First-principles data

According to ωB97M-V//ωB97X-D3(BJ), the gas-phase dissociation MoFCl2⁻ → MoFCl⁻ + Cl (remark: not checked against measurements) has a ΔE_diss(0 K) of 4.35 eV.
At the rev-vdW-DF2 level, an adlayer of MoCp on Si-terminated Mo3Si(110) (periodic surface cell of 1.35 square nanometres) shows a surface work function at 3.0 adsorbates/nm² of 3.78 eV, a mean atoms-in-molecules (Bader) net charge per adsorbate at 3.0 per square nanometre of 0.15 e, a surface work function at 4.4 adsorbates/nm² of 3.69 eV and a mean atoms-in-molecules (Bader) net charge per adsorbate at 4.4 per square nanometre of 0.06 e.
At the r2SCAN+rVV10 level, tetragonal HfO2 (P42/nmc) (in-plane lattice fixed to the polar phase's (011) plane at +3% biaxial strain, most stable orientation of this phase) (remark: not checked against measurements; the tetragonal cell is distorted, and is tetragonal only on average) shows a tr(ε∞)/3 of 4.67.
According to rev-vdW-DF2, OH* → H* + O* on O-precovered Ru(0001) (7.9 O atoms/nm²) (periodic surface cell of 1.02 square nanometres) has a breaking O-H bond distance at the TS of 1.33 Å, a magnitude of the imaginary frequency at the transition state in the rigid-slab approximation of 1359 1/cm, a net QTAIM charge on the adsorbate in the transition state of -0.57 e and a ZPVE correction to the forward barrier height of -0.14 eV.
At the r2SCAN+rVV10 on rescaled r2SCAN geometries level, H bound to the C vacancy in molybdenum monocarbide (MoC) (P-6m2) (6 Mo and 8 C around the H atom, energy to form the vacancy counted, H2 gas as the H source, removed C placed in a pure C reservoir) (remark: not checked against measurements) shows an E_sol (no ZPE) of 2.06 eV and a solution energy including r2SCAN zero-point energy of 2.05 eV.
According to HSE06 hybrid DFT, a N vacancy defect paired with a Si-on-N antisite defect in β-silicon nitride (on N bonded to 3 Si at 1.73 Å on average and N bonded to 3 Si at 1.74 Å on average, magnetization 0 μB per cell at charge +2 and 1 μB per cell at charge +1, not the lowest-energy form at charge +2) (remark: such energies were too low in their lab check) has a vertical luminescence energy for conduction-band electron capture, initial defect charge +2 of 3.20 eV, a Franck-Condon photoionization energy for electron release from charge +1 of 5.32 eV, a vertical emission energy for radiative hole capture at charge state +1 of 0.44 eV and a vertical absorption energy for exciting a valence band electron to the defect at charge +2 of 2.57 eV.
According to rev-vdW-DF2, the band of the Ge-Si stretch of SiH2 bonded to C and Ge (one mode per cell) at the reacting site after the step SiH3CH3(g) → SiH2CH3* + H* (at neighbouring atoms of two dimers in one row (bare Ge and bare Ge)) on bare silicon (001) surface with a 2×1 reconstruction (slab model with a cell area of 2.4 nm²) (remark: not checked against measurements; the product may have lower forms) has an IIR per cell (E ⊥ surface) of 0.2 km/mol.
According to harmonic transition-state theory on rev-vdW-DF2, the reaction Ti(N(CH3)2)3(Cp)* → Ti(N(CH3)2)3* + (Cp)* on Si-terminated C54-TiSi2(111) (remark: this method missed its lab check on barriers; the surface itself rearranges; a much lower path may exist; DFT didn't follow the whole path) has a log10(k_rev/s⁻¹) at 300 °C, per site at unit coverages of 2.0.
At the PBEsol + non-self-consistent spin-orbit coupling on rescaled r2SCAN geometries level, a freestanding nanowire (growth direction [110], diameter 0.49 nm) of IrAl (Pm-3m) (6 atoms/cell, cell formula Al3Ir3) (remark: functionals differ widely on its moments; its moments gain little, and may vanish with more k-points) shows a DOS at EF of 0.477 states/(eV atom).
According to ωB97M-V//ωB97X-D3(BJ), the gas-phase dissociation InMe(NHtBu)⁺ → InMe + NHtBu⁺ (rearranged) (remark: not checked against measurements) has a ΔE_diss(0 K) of 0.45 eV.
According to LAK on r2SCAN geometries, a Zn atom (neighbours O at 1.92, 1.95 and 1.96 Å; nearest metal Zn at 2.53 Å; 2.19 Å from the defect) with the most spin in its sphere at an O vacancy (charge +1; the missing O was bonded to 5 Zn; nearest metals Zn at 2.2 Å, Zn at 2.2 Å, Zn at 2.3 Å, Zn at 2.4 Å and Zn at 2.7 Å) in amorphous gallium zinc oxide with an atomic Ga:Zn ratio of 1:5 (remark: a learned potential made the glass; it may ionize in a larger cell; this form is never the stable one in HSE06) has a s-projected atomic spin population (PAW sphere) of 0.054 electrons, an α minus β p-electron population in the atom's PAW sphere of 0.050 electrons and a local d spin magnetization in the PAW sphere of 0.007 electrons.
According to DFT-LDA, rutile-structured TiO2 with Sc-for-Ti and Cl-for-O substitutions (1 and 1, respectively, per 8-f.u. supercell) (lowest-energy arrangement identified, zero stress, space group Cm (No. 8), axes of the ideal rutile cell with a ≤ b) (remark: the same calculation in r2SCAN+rVV10 missed its lab check; the cell is polar, so this may be a frozen ferroelectric's response; undoped rutile TiO2 comes out much too soft) has a soft-mode wavenumber along a of 50 1/cm, a frequency of the soft mode polarized along b of 50 1/cm, a frequency of the soft mode polarized along c of 130 1/cm, a soft-mode fraction of the ionic dielectric tensor component ε_ion,aa of 0.41, a Δε_soft/ε_ion along b of 0.30 and a soft-mode fraction of the ionic dielectric tensor component ε_ion,cc of 0.24.
At the rev-vdW-DF2 level, COOH(a) → COH(a) + O(a) on the Mo(321) facet shows a breaking O-C bond distance at the TS of 1.71 Å, a magnitude of the imaginary frequency at the transition state in the rigid-slab approximation of 502 1/cm, a net QTAIM charge on the adsorbate in the transition state of -1.45 e and a ZPVE correction to the forward barrier height of -0.09 eV.
According to HSE06 on r2SCAN geometries, an In atom (neighbours O at 2.04, 2.13, 2.15 and 2.52 Å; nearest metal Ga at 2.92 Å; 2.04 Å from the defect) with the most spin in its sphere at an O vacancy (charge +1; the missing O was bonded to 2 In, 1 Ga and 1 Zn; nearest metals In at 2.0 Å, In at 2.0 Å, Ga at 2.2 Å, Zn at 2.5 Å and Zn at 3.6 Å) in amorphous In-Ga-Zn oxide (In:Ga:Zn = 1:3:2) (remark: a learned potential made the glass; this form is never the stable one in HSE06) has a s-projected atomic spin population (PAW sphere) of 0.141 electrons, an α minus β p-electron population in the atom's PAW sphere of 0.072 electrons and a local d spin magnetization in the PAW sphere of 0.006 electrons.
According to transition-state theory on optB88-vdW//r2SCAN+rVV10, the reaction Ru(acac)3 → Ru(acac)2* + acac* (Ru(acac)3 = tris(acetylacetonato)ruthenium) on amorphous TiO2 film surface with an areal OH density of 4.1/nm² (1.46 nm² supercell, gas pressure 10 Pa) (remark: r2SCAN+rVV10 missed its lab check on sticking probabilities; a lower, reacted state exists; one patch of a glass that a learned potential made; the product can fall back, so it assumes a further step that takes 1 s; with estimated vibrations) has a log10 of the site-normalized net reaction rate in s⁻¹ at 150 °C, with competing channels neglected of -7.0, a log10 of the site-normalized net reaction rate in s⁻¹ at 250 °C, with competing channels neglected of -7.0, a log10 of the site-normalized net reaction rate in s⁻¹ at 350 °C, with competing channels neglected of -8.6 and a log10 of the site-normalized net reaction rate in s⁻¹ at 450 °C, with competing channels neglected of -9.8.
At the HSE06 on r2SCAN geometries level, an O atom (neighbours Ga at 1.79 Å (which has 3 O), Ga at 1.88 Å (5 O), In at 2.26 Å (6 O); 3.21 Å from the defect) at an O vacancy (charge +1; the missing O was bonded to 2 Ga and 2 Zn; nearest metals Ga at 1.8 Å, Zn at 2.0 Å, Zn at 2.3 Å, Ga at 2.4 Å and Ga at 3.6 Å) in InGaZnO4 (amorphous, quench rate = 3 K/ps) (remark: a learned potential made the glass; this form is never the stable one in HSE06) shows a s-projected atomic spin population (PAW sphere) of 0.006 electrons and an α minus β p-electron population in the atom's PAW sphere of 0.046 electrons.